compound & symmetry & expt. & functional & remark & enthalpy of formation [eV/atom] \\
\hline
YScAlN3 & P3m1 & - & PET-OMat-S (machine-learned potential) & - & -1.5 \\
rutile tungsten dioxide & P42/mnm, tetragonal & WO2 (P21/c): formation enthalpy = -570 kJ/mol (298 K) & PBEsol & doubtful: it includes the strain energy of another functional's geometry & -2.0 \\
lithium tantalum selenide (Li5TaSe5) & C2/m, monoclinic & - & PBEsol & doubtful: it includes the strain energy of another functional's geometry & -1.0 \\
C1 Si7 & Pm, monoclinic & - & MACE-MPA-0 (machine-learned potential) & - & 0.2 \\
Al2 As1 Ga1 N4 & Pm, monoclinic & - & WC & doubtful: it includes the strain energy of another functional's geometry & -0.5 \\
ScGa2AlO6 & R3 & - & PBE & - & -2.5 \\
Co2RhAl intermetallic & Immm, orthorhombic & - & PBEsol & - & -0.3 \\
rhenium molybdenum oxide (Re2MoO9) & Cmmm, orthorhombic & - & PBE & - & -1.8 \\